Computed values

Q: What does HSE06 ΔSCF on r²SCAN geometries give for a missing lanthanum atom paired with a missing oxygen atom in rhombohedral lanthanum aluminate (charge -1, atom: O with 2 Al at 1.86 Å and 3 La at 2.54 to 2.65 Å, 2.7 Å from the defect) (remark: such values missed their lab check)?
A: The O 1s core-level binding energy shift from the defect-free crystal is -0.35 eV.

Q: What does rev-vdW-DF2 give for 1-dimethylamino-2-propanol adsorbed on bare Cu(111) (molecular adsorption, coverage 1.14 nm⁻²)?
A: The d_min(N_ads-Cu_surf) is 2.28 angstrom.

Task: estimate the unimolecular rate theory on r²SCAN-D4//PBE0-D3(BJ) result for gaseous Al(CH3CH(CH2)CH3)3 (10 Pa in 100 Pa of N2) (remark: the same calculation in ωB97M-V missed its lab check on main-group rates).
Answer: log10(k_tot/s⁻¹) for one-step unimolecular decomposition at 100 °C 0.9, log10(k_tot/s⁻¹) for one-step unimolecular decomposition at 200 °C 3.6, log10(k_tot/s⁻¹) for one-step unimolecular decomposition at 300 °C 5.4, log10(k_tot/s⁻¹) for one-step unimolecular decomposition at 400 °C 6.4 and temperature giving a total first-order rate constant of 0.01 s⁻¹ for one-step unimolecular decomposition 30 °C

Task: estimate the vdW-DF2 result for MeSH adsorbed on TiN(111), with a full layer of O in the places of the next N (molecular adsorption, coverage 1.08 nm⁻²) (remark: the slab relaxes otherwise than in r2SCAN+rVV10; an idealized termination).
Answer: d_min(S_ads-Ti_surf) 2.58 angstrom

Q: What does CCSD(T)//ωB97X-D3(BJ) give for gaseous GaMe2F (name: fluorodimethylgallium)?
A: The vertical ionization energy is 10.44 eV.

Task: estimate the PBEsol result for the band of the Si-O stretch of O bonded to Ga and Si (one mode per cell) at the reacting site after the step O-H* + GaMe3 → O-GaMe2* + CH4 on hydroxylated α-cristobalite SiO2(101) (single silanols, 4.9 OH/nm²) (1.6 nm² surface cell) (remark: the product may have lower forms).
Answer: avg. bond length (stretching bonds) 1.611 angstrom

Q: What does LDA give for wurtzite Al0.83Sc0.17N with La on 8.33% of the cation sites (stress-free, one quasi-random Al36Sc8La4N48 cell) (remark: not checked against measurements)?
A: The a-axis length is 3.236 angstrom and the cell parameter c is 5.034 angstrom.

Q: What does r²SCAN+rVV10 give for HfO2 (Pca2₁) doped with Si at 6.25% of the cation sublattice (polar-phase (001) in-plane lattice, ε_∥ = +2%, this phase in its lowest-energy epitaxial orientation, single quasirandom Hf30Si2O64 supercell) (remark: not checked against measurements)?
A: The ΔE relative to the m-phase film is 54.5 meV per formula unit.

Task: estimate the PBEsol result for the band of the bend of NH bonded to three Al (the higher in wavenumber of 2 such; one mode per cell) at the reacting site before the step N-H* + Hf(NEtMe)4 → N-Hf(NEtMe)3* + HNEtMe on NH2/H-terminated AlN(10-10) (one NH2 on each surface Al, one H on each surface N) (0.9 nm² surface cell) (remark: not checked against measurements).
Answer: IR intensity per cell from the dynamic dipole normal to the surface 0.0 km/mol

Task: estimate the HSE06 on r²SCAN geometries result for SnO2 (P42/mnm) with Zr on 3.12% of the Sn sites (8.6×10²⁰ cm⁻³) (periodic array of neutral dopants, at the undoped r2SCAN lattice, no spin-orbit coupling) (remark: this method missed its lab check).
Answer: calculated doping-induced band gap change between the host-like band edges 0.136 eV

Task: estimate the LAK ΔSCF on r²SCAN geometries result for an In atom (with a share of the trapped electrons; neighbours O at 2.12, 2.14, 2.17 and 2.22 Å; nearest metal Ga at 2.75 Å; 3.86 Å from the defect) at interstitial H (charge -1; as a hydroxyl; nearest metals Ga at 2.5 Å, Ga at 2.7 Å, In at 2.8 Å, In at 3.0 Å and Ga at 3.2 Å) in amorphous In-Ga-Zn oxide (In:Ga:Zn = 2:3:1) (remark: not checked against measurements; a learned potential made the glass; it may ionize in a larger cell; metals trap two of the electrons, and in HSE06 such forms are almost never as stable as charge +1; without the cell's charged background, about 0.2 eV higher per unit of positive charge).
Answer: indium 3d core-level binding energy minus its mean value in the film without defects -0.39 eV

Q: What does r²SCAN give for interstitial Si in 3C-SiC (space group F-43m) (in its lowest form at each charge) (remark: the spin is unsure; not checked against measurements)?
A: The ε(3+/2+) − E_v is 1.39 eV, the pressure coefficient of the (+3/+2) transition level relative to the valence band maximum is -4 meV/GPa and the shift per unit pressure of the (+3/+2) trap depth measured from the conduction band edge, E_C − E_T is 1 meV/GPa.

Q: What does CCSD(T)//ωB97X-D3(BJ) give for the gas-phase DEA pathway from HCOOH to the fragment anion OH⁻ and its neutral counterpart HCO (parent molecule: formic acid) (remark: not checked against measurements)?
A: The E_th (thermochemical, 0 K) is 2.83 eV.

Task: estimate the RPBE//r²SCAN+rVV10 result for the reaction Ni* + 2 Cl* + dmpe(g) → Ni vacancy + NiCl2(dmpe)(g) (dmpe = 1,2-bis(dimethylphosphino)ethane) at a top Ni atom (originally bonded to 5 Cl) on NiCl2(10-14) slab (1.44 nm² supercell) (remark: not checked against measurements; another spin state is close in energy).
Answer: ΔE_overall per atom removed -1.10 eV

Q: What does PBEsol give for Mo5 cluster adsorbed on clean MgO(100) (lowest total energy among the structures sampled, no cluster-surface reaction) (remark: the same calculation in r2SCAN+rVV10 missed its lab check; the program warned about an electronic state)?
A: The cluster binding energy per atom vs. separated adatoms on the surface (positive = bound) is 3.55 eV, the energy to remove one atom from the cluster as an isolated adatom is 4.37 eV, the E/atom above the bulk metal is 2.98 eV, the cohesive energy per atom of the adsorbed cluster, including its bonding to the surface, vs. free atoms (positive = bound) is 4.14 eV and the splitting energy into 3-atom + 2-atom adsorbed clusters is 4.49 eV.

Q: What does r²SCAN give for Ta replacing Rh at the coherent twin interface with (111) twin plane in Rh (rhodium) (space group Fm-3m, No. 225)?
A: The Bader charge on Ta at the site closest to the fault plane is 1.61 e, the distance between tantalum and its closest atom, for Ta on the site nearest the fault plane is 2.683 angstrom, the QTAIM charge of Ta at a site remote from the fault is 1.62 e, the distance between Ta and its closest neighboring atom, far from the fault is 2.681 angstrom and the relaxation volume far from the fault is 3.5 Å³.

Q: What does r²SCAN give for Pca2₁ HfO2 with 3.12% Ca on cation sites, compensated by vacancies on 1.56% of O sites ((111) film, +3% biaxial strain, Hf31CaO63 SQS cell, single domain, axis 1 = long axis, axis 3 ∥ P (fluorite reference)) (remark: not checked against measurements; functionals disagree widely)?
A: The substrate-clamped piezoelectric constant d33,f in the out-of-plane direction is 1.31 pm/V.

Q: What does ωB97M-V/SMD//B3LYP-D4 give for the second intermediate in the aqueous cleavage of the Si-Si bond of SiH(OH)2-SiH3 (a cluster model of silicon) by OH⁻ (3 further explicit waters, etchant at 1 mol/L, associative path; at this point: with the bond broken and a new group on the center)?
A: The IAO net charge q(Si) of the central atom is 1.66 e and the IAO partial charge of the leaving silicon atom is -0.27 e.

Task: estimate the PBEsol (partly with r²SCAN force constants) + T-matrix and Boltzmann transport result for a selenium-on-arsenic substitution in zinc-blende gallium arsenide (q = +1, n_def = 1 × 10²⁰ cm⁻³, no scattering by free carriers) (remark: the same calculation in r2SCAN missed its lab check on dopants that give free carriers; the defect's scattering is probably a little low).
Answer: reduction in lattice thermal conductivity at room temperature 9.0 % and additional thermal resistivity at room temperature 2.8 m K/kW

Task: estimate the r²SCAN result for a phosphorus-on-cobalt substitution in fluorite-type cobalt disilicide (space group Fm-3m, No. 225) (remark: not checked against measurements).
Answer: elastic dipole P, with P_ij = P δ_ij (positive for expansion of the host) 8.0 eV

Q: What does r²SCAN give for a Ga atom (bonded to 4 O; 3.93 Å from the defect) at an O vacancy (charge +2; the missing O was bonded to 2 In, 1 Ga and 1 Zn; nearest metals Ga at 2.2 Å, In at 2.3 Å, In at 2.6 Å, Zn at 3.7 Å and Zn at 3.7 Å) in low-density a-InGaZnO4 (ρ = 5.53 g/cm³) (remark: not checked against measurements; a learned potential made the glass; includes a lasting rearrangement of the glass; without the cell's charged background, about 0.2 eV higher per unit of positive charge; with the core hole its sign may differ)?
A: The initial-state ΔBE(Ga 1s) vs. the Ga mean in the defect-free film is -0.30 eV and the Ga 1s binding energy shift in the initial-state approximation, relative to the same atom without the defect is -0.46 eV.

Q: What does scalar-relativistic MP2 give for an isolated Ne⁰–Al⁰ atom pair (lowest state found, referenced to the free atoms) (remark: not checked against measurements)?
A: The interatomic potential at 1.5 Å is 3.534 eV, the interatomic potential at 1.6 Å is 2.544 eV, the interatomic potential at 1.8 Å is 1.425 eV, the interatomic potential at 2 Å is 0.837 eV, the interatomic potential at 2.2 Å is 0.490 eV and the interatomic potential at 2.4 Å is 0.278 eV.

Task: estimate the HSE06 (relaxed in HSE06) result for an interstitial O2 molecule in amorphous In-Ga oxide (In:Ga = 1:1) (at a site beside a void where it rests at charge 0 as a triplet O2 molecule, with O bonded to no metal, and O bonded to no metal) (remark: a learned potential made the glass; not checked against measurements, and a related check on crystals missed; one site in one model; includes a lasting rearrangement of the glass).
Answer: effective U of the defect -0.76 eV

Q: What does PBEsol give for GaN, layered hexagonal, buckling suppressed by constraint, La dopant on 8.33% of cation sites (epitaxially strained to the (0001) plane of the wurtzite phase at -3% biaxial strain, single Ga44La4N48 SQS) (remark: the same calculation in HSE06 missed its lab check)?
A: The calculated electronic band gap (counting any defect levels) is 1.0 eV.

Q: What does HSE06 ΔSCF on r²SCAN geometries give for an aluminum-on-tin substitution paired with a niobium-on-tin substitution in tetragonal rutile tin dioxide (charge 0, atom: O with 1 Nb at 1.93 Å, 1 Al at 2.09 Å and 1 Sn at 2.11 Å, 1.9 Å from the defect) (remark: such values missed their lab check)?
A: The O 1s core-level binding energy shift from the defect-free crystal is 0.03 eV.

Task: estimate the PBE0-D3(BJ)//ωB97X-D3(BJ) result for dissociative ionization of gaseous SeH(SH) by electron impact to give SeH + SH⁺ + 2 e⁻ (remark: not checked against measurements).
Answer: E_th (thermochemical, 0 K) 12.75 eV

Task: estimate the HSE06 on r²SCAN geometries result for an O atom (neighbours Ga at 1.81 Å (which has 4 O), Ga at 1.85 Å (4 O), In at 2.15 Å (5 O); 2.57 Å from the defect) at interstitial H (charge 0; as H on metal; nearest metals Ga at 2.2 Å, Ga at 2.9 Å, In at 3.1 Å, Ga at 3.3 Å and Ga at 3.3 Å) in amorphous In-Ga oxide (In:Ga = 1:5) (remark: a learned potential made the glass; the structure isn't a minimum in HSE06; this form is never the stable one in HSE06).
Answer: ¹⁷O isotropic hyperfine coupling constant -17.7 MHz, ¹⁷O hyperfine tensor eigenvalue closest to zero -9.4 MHz, principal value of A(¹⁷O) with the second-largest magnitude -9.8 MHz and ¹⁷O hyperfine principal value (largest in magnitude) -33.9 MHz

Q: What does r²SCAN+rVV10 give for the reaction GeH4(g) → GeH3* + H* (dissociative adsorption) at the two atoms of one dimer (bare Si and bare Si) on clean Si(001)-(2×1) with one P substituted at the closest like top-layer site that is not bonded to the reaction site (2.36 nm² supercell)?
A: The ΔZPE‡ (transition state minus adsorbed state) is -0.02 eV, the zero-point vibrational energy (ZPVE) correction to the TS energy, relative to the separated reactants is 0.00 eV, the ZPE correction to the adsorption energy of the unreacted adsorbed state is 0.03 eV and the ΔZPE of reaction (separated reactants → product) is 0.06 eV.

Task: estimate the HSE06 on r²SCAN+rVV10 geometries result for a freestanding Hf0.5Zr0.5O2 membrane with (010) faces and 2 cation layers, derived from the monoclinic P21/c polymorph (interleaved Hf and Zr atomic planes, adsorbate-free) (remark: not checked against measurements; it may have no barrier to the lower form; only metastable).
Answer: surface formation energy (mean of both faces) 2.1 J/m², total energy relative to the bulk m-phase (P21/c) 1700.2 meV per cation and size of the vacuum-level shift from one face to the other 0.24 eV

Task: estimate the RPBE//rev-vdW-DF2 result for the reaction NO* → N* + O* on N-terminated ε-TaN(10-11).
Answer: reaction barrier measured from the adsorbed reactant 0.38 eV

Task: estimate the r²SCAN with HSE06 band edges result for Re on Si's site in GeSi3 (space group P-4m2) (an ordered alloy, on the 1c site with 4 Si neighbours at a mean 2.36 Å) (remark: this method missed its lab check).
Answer: highest stable defect charge state 0.00 e and minimum stable charge state -1 e

Task: estimate the r²SCAN-D4//PBE0-D3(BJ) result for the gas-phase reaction Al(OiPr)3 + NH3 → Al(NH2)(OiPr)2 + iPrOH (remark: not checked against measurements; the saddle lies below the separated products; the reactants first form a complex; the barrier from the reactants' complex may be much higher).
Answer: ΔH‡ (298 K), one step, relative to separated reactants -43.4 kJ/mol